{"formula": "the reaction Rh(cod)(Cp)* → Rh(cyclo[CH2CH2CHCHCH2CHCHCH])(Cp)* + H* on Rh(211) precovered with 1.1 (Cp) per nm²", "case": "1.78 nm² cell, cod: 1,5-cyclooctadiene", "xc": "harmonic transition-state theory on optB88-vdW//rev-vdW-DF2", "remark": "the same calculation in rev-vdW-DF2 missed its lab check on clean surfaces' barriers; may be too fast, as any rise to the separated fragments isn't counted", "log10 of the unblocked reaction probability per gas-surface encounter at 300 °C (no blocking by the layer)": 0.0}
{"formula": "decomposition of adsorbed Mo((CH3)3CN)2Cl2 into Mo(CH3C(CH2)(CH3)N)((CH3)3CN)Cl2* plus H* on molybdenum ((110) facet) preloaded with 14.3 Al per square nanometre", "case": "1.75 nm² cell", "xc": "harmonic transition-state theory on r2SCAN+rVV10//rev-vdW-DF2", "remark": "the same calculation in rev-vdW-DF2 missed its lab check on clean surfaces' barriers; may be too fast, as any rise to the separated fragments isn't counted", "log10 of the reactive sticking probability at 300 °C": 0.0}